First-principles data

- IrZn4 in I4/m: r²SCAN states at Fermi level with spin-orbit coupling 0.31 per eV per atom, cohesive energy with spin-orbit coupling 2.66 eV/atom